amorphous In-Ga-Zn oxide (In:Ga:Zn = 3:1:2), Ga atom (bonded to 4 O; 3.19 Å from the defect) at an O vacancy (charge +2; the missing O was bonded to 2 In and 1 Zn; nearest metals Zn at 2.0 Å, In at 2.3 Å, In at 2.6 Å, Ga at 3.2 Å and Zn at 3.3 Å); DFT-r2SCAN (remark: not checked against measurements; a learned potential made the glass; without the cell's charged background, about 0.2 eV higher per unit of positive charge; with the core hole its sign may differ); initial-state Ga 1s binding-energy shift (relative to its element's mean in the defect-free film): 0.28 eV; initial-state Ga 1s binding-energy shift (relative to the same atom without the defect): -0.03 eV
InGaZnO4 (amorphous, quench rate = 3 K/ps), Ga atom (bonded to 4 O; 2.61 Å from the defect) at an O vacancy (charge 0; the missing O was bonded to 2 Ga and 1 Zn; nearest metals Zn at 1.4 Å, Ga at 1.6 Å, Ga at 2.6 Å, Ga at 3.2 Å and Zn at 3.5 Å); DFT-r2SCAN (remark: not checked against measurements; a learned potential made the glass; with the core hole its sign may differ); initial-state Ga 1s binding-energy shift (relative to its element's mean in the defect-free film): 0.12 eV; initial-state Ga 1s binding-energy shift (relative to the same atom without the defect): -0.04 eV
amorphous In-Ga-Zn oxide (In:Ga:Zn = 3:2:1), Ga atom (neighbours O at 1.77, 1.85, 1.87 and 1.89 Å; nearest metal Zn at 2.78 Å; 3.78 Å from the defect) at interstitial H (charge +1; as a hydroxyl; nearest metals In at 2.4 Å, In at 2.6 Å, Ga at 2.6 Å, Ga at 2.6 Å and Zn at 2.7 Å); DFT-r2SCAN (remark: not checked against measurements; a learned potential made the glass; without the cell's charged background, about 0.2 eV higher per unit of positive charge; with the core hole its sign may differ); initial-state Ga 1s binding-energy shift (relative to its element's mean in the defect-free film): 0.29 eV; initial-state Ga 1s binding-energy shift (relative to the same atom without the defect): 0.49 eV
amorphous In-Ga-Zn-O (In:Ga:Zn = 1:3:2), Ga atom (bonded to 4 O; 3.09 Å from the defect) at interstitial H (charge -1; as H on metal; nearest metals Zn at 1.6 Å, In at 2.1 Å, Ga at 2.4 Å, Ga at 3.1 Å and Ga at 3.2 Å); DFT-r2SCAN (remark: not checked against measurements; a learned potential made the glass; usually not the lowest form at this charge; includes a lasting rearrangement of the glass; without the cell's charged background, about 0.2 eV higher per unit of positive charge; with the core hole its sign may differ); initial-state Ga 1s binding-energy shift (relative to its element's mean in the defect-free film): 0.09 eV; initial-state Ga 1s binding-energy shift (relative to the same atom without the defect): 0.00 eV
amorphous oxide of In and Ga in the atomic ratio 1:2, Ga atom (bonded to 4 O; 3.71 Å from the defect) at interstitial H (charge -1; as H on metal; nearest metals In at 1.8 Å, Ga at 1.9 Å, Ga at 3.2 Å, In at 3.3 Å and Ga at 3.7 Å); DFT-r2SCAN (remark: not checked against measurements; a learned potential made the glass; usually not the lowest form at this charge; without the cell's charged background, about 0.2 eV higher per unit of positive charge; with the core hole its sign may differ); initial-state Ga 1s binding-energy shift (relative to its element's mean in the defect-free film): -0.14 eV; initial-state Ga 1s binding-energy shift (relative to the same atom without the defect): -0.06 eV
amorphous In-Ga-Zn-O (In:Ga:Zn = 5:1:3), Ga atom (bonded to 4 O; 2.46 Å from the defect) at interstitial H (charge -1; as a hydroxyl; nearest metals Zn at 2.4 Å, Ga at 2.5 Å, In at 2.6 Å, In at 2.7 Å and In at 2.8 Å); DFT-r2SCAN (remark: not checked against measurements; a learned potential made the glass; metals trap two of the electrons, and in HSE06 such forms are almost never as stable as charge +1; without the cell's charged background, about 0.2 eV higher per unit of positive charge; with the core hole its sign may differ); initial-state Ga 1s binding-energy shift (relative to its element's mean in the defect-free film): -0.02 eV; initial-state Ga 1s binding-energy shift (relative to the same atom without the defect): 0.52 eV
amorphous In-Ga-Zn oxide (In:Ga:Zn = 1:1:4), Ga atom (bonded to 4 O; 3.74 Å from the defect) at an O vacancy (charge 0; the missing O was bonded to 2 In and 2 Zn; nearest metals In at 1.8 Å, In at 2.2 Å, Zn at 2.4 Å, Zn at 3.0 Å and Zn at 3.4 Å); DFT-r2SCAN (remark: not checked against measurements; a learned potential made the glass; it may ionize in a larger cell; with the core hole its sign may differ); initial-state Ga 1s binding-energy shift (relative to its element's mean in the defect-free film): -0.05 eV; initial-state Ga 1s binding-energy shift (relative to the same atom without the defect): 0.15 eV
amorphous In-Ga-Zn-O (In:Ga:Zn = 1:3:6), Ga atom (bonded to 4 O; 3.89 Å from the defect) at an O vacancy (charge +2; the missing O was bonded to 1 Ga and 3 Zn; nearest metals Zn at 2.2 Å, Ga at 2.5 Å, Zn at 2.6 Å, Zn at 2.7 Å and Zn at 3.4 Å); DFT-r2SCAN (remark: not checked against measurements; a learned potential made the glass; without the cell's charged background, about 0.2 eV higher per unit of positive charge; with the core hole its sign may differ); initial-state Ga 1s binding-energy shift (relative to its element's mean in the defect-free film): -0.01 eV; initial-state Ga 1s binding-energy shift (relative to the same atom without the defect): 0.03 eV
amorphous Ga-Zn oxide (Ga:Zn = 1:1), Ga atom (bonded to 4 O; 3.00 Å from the defect) at interstitial H (charge -1; as H on metal; nearest metals Zn at 1.6 Å, Zn at 1.9 Å, Ga at 2.2 Å, Ga at 3.0 Å and Ga at 3.1 Å); DFT-r2SCAN (remark: not checked against measurements; a learned potential made the glass; usually not the lowest form at this charge; without the cell's charged background, about 0.2 eV higher per unit of positive charge; with the core hole its sign may differ); initial-state Ga 1s binding-energy shift (relative to its element's mean in the defect-free film): -0.17 eV; initial-state Ga 1s binding-energy shift (relative to the same atom without the defect): -0.26 eV
Ga2O3 (amorphous), Ga atom (with a share of the trapped electrons; neighbours O at 1.87, 1.89 and 1.96 Å; nearest metal Ga at 2.38 Å; 2.82 Å from the defect) at interstitial H (charge -1; as a hydroxyl; nearest metals Ga at 2.4 Å, Ga at 2.4 Å, Ga at 2.8 Å, Ga at 3.0 Å and Ga at 3.3 Å); DFT-r2SCAN (remark: not checked against measurements; a learned potential made the glass; metals trap two of the electrons, and in HSE06 such forms are almost never as stable as charge +1; includes a lasting rearrangement of the glass; without the cell's charged background, about 0.2 eV higher per unit of positive charge; with the core hole its sign may differ); initial-state Ga 1s binding-energy shift (relative to its element's mean in the defect-free film): 0.05 eV; initial-state Ga 1s binding-energy shift (relative to the same atom without the defect): -0.06 eV
amorphous oxide of Ga and Zn in the atomic ratio 5:1, Ga atom (bonded to 4 O; 2.98 Å from the defect) at an O vacancy (charge 0; the missing O was bonded to 2 Ga and 1 Zn; nearest metals Ga at 1.6 Å, Ga at 1.8 Å, Zn at 2.5 Å, Ga at 3.0 Å and Ga at 3.3 Å); DFT-r2SCAN (remark: not checked against measurements; a learned potential made the glass; with the core hole its sign may differ); initial-state Ga 1s binding-energy shift (relative to its element's mean in the defect-free film): 0.34 eV; initial-state Ga 1s binding-energy shift (relative to the same atom without the defect): 0.05 eV
amorphous In-Ga-Zn oxide (In:Ga:Zn = 2:1:1), Ga atom (neighbours O at 1.89, 1.92, 1.99 and 2.08 Å; H at 1.58 Å; nearest metal Zn at 2.88 Å; 1.58 Å from the defect) at an O vacancy holding two H (charge 0; as two H on metals; the missing O was bonded to 2 Ga and 1 Zn; nearest metals Ga at 1.9 Å, Zn at 1.9 Å, Ga at 2.2 Å, Ga at 2.8 Å and In at 3.6 Å); DFT-r2SCAN (remark: not checked against measurements; a learned potential made the glass; includes a lasting rearrangement of the glass; with the core hole its sign may differ); initial-state Ga 1s binding-energy shift (relative to its element's mean in the defect-free film): -0.12 eV; initial-state Ga 1s binding-energy shift (relative to the same atom without the defect): -0.22 eV
amorphous In-Ga-Zn-O (In:Ga:Zn = 2:2:1), Ga atom (with a share of the trapped electrons; neighbours O at 1.89, 1.90 and 1.90 Å; nearest metal In at 2.59 Å; 2.83 Å from the defect) at interstitial H (charge -1; as a hydroxyl; nearest metals Zn at 2.3 Å, Zn at 2.4 Å, Ga at 2.7 Å, Zn at 2.7 Å and Ga at 2.7 Å); DFT-r2SCAN (remark: not checked against measurements; a learned potential made the glass; the structure isn't a minimum in HSE06; metals trap two of the electrons, and in HSE06 such forms are almost never as stable as charge +1; without the cell's charged background, about 0.2 eV higher per unit of positive charge; with the core hole its sign may differ); initial-state Ga 1s binding-energy shift (relative to its element's mean in the defect-free film): 0.11 eV; initial-state Ga 1s binding-energy shift (relative to the same atom without the defect): 0.00 eV
amorphous In-Ga-Zn-O (In:Ga:Zn = 1:2:1), Ga atom (with a share of the trapped electrons; neighbours O at 1.83, 1.89 and 1.91 Å; nearest metal In at 2.92 Å; 1.68 Å from the defect) at an O vacancy (charge 0; the missing O was bonded to 1 In and 2 Ga; nearest metals In at 1.6 Å, Ga at 1.7 Å, Ga at 2.9 Å, In at 3.1 Å and Zn at 3.4 Å); DFT-r2SCAN (remark: not checked against measurements; a learned potential made the glass; includes a lasting rearrangement of the glass; with the core hole its sign may differ); initial-state Ga 1s binding-energy shift (relative to its element's mean in the defect-free film): 0.17 eV; initial-state Ga 1s binding-energy shift (relative to the same atom without the defect): 0.17 eV
amorphous oxide of In and Ga in the atomic ratio 1:5, Ga atom (bonded to 4 O; 3.66 Å from the defect) at interstitial H (charge -1; as H on metal; nearest metals Ga at 1.5 Å, Ga at 2.5 Å, In at 2.5 Å, Ga at 3.0 Å and Ga at 3.2 Å); DFT-r2SCAN (remark: not checked against measurements; a learned potential made the glass; usually not the lowest form at this charge; includes a lasting rearrangement of the glass; without the cell's charged background, about 0.2 eV higher per unit of positive charge; with the core hole its sign may differ); initial-state Ga 1s binding-energy shift (relative to its element's mean in the defect-free film): -0.22 eV; initial-state Ga 1s binding-energy shift (relative to the same atom without the defect): -0.58 eV
amorphous oxide of Ga and Zn in the atomic ratio 2:1, Ga atom (bonded to 4 O; 3.55 Å from the defect) at an O vacancy holding one H (charge -1; as H on metal; the missing O was bonded to 3 Ga; nearest metals Ga at 1.9 Å, Ga at 1.9 Å, Ga at 2.3 Å, Zn at 3.2 Å and Ga at 3.3 Å); DFT-r2SCAN (remark: not checked against measurements; a learned potential made the glass; metals trap two of the electrons, and in HSE06 such forms are almost never as stable as charge +1; without the cell's charged background, about 0.2 eV higher per unit of positive charge; with the core hole its sign may differ); initial-state Ga 1s binding-energy shift (relative to its element's mean in the defect-free film): 0.65 eV; initial-state Ga 1s binding-energy shift (relative to the same atom without the defect): 0.08 eV